First-principles data

PBEsol gives CdGa2PbAs4 [I-42m, No. 121] (remark: without LO-TO splitting) a highest Γ-point phonon frequency of 240 cm^-1.
PBEsol gives SrMg5 [P6/mmm, No. 191] (remark: without LO-TO splitting) a highest Γ-point phonon frequency of 281 cm^-1.
PBEsol gives Cr2FeGaN [P4/mmm] (remark: without LO-TO splitting) a highest Γ-point phonon frequency of 645 cm^-1.
vdW-DF2 predicts that TiTcPdAl [F-43m] (remark: without LO-TO splitting) has a highest Γ-point phonon frequency of 275 cm^-1.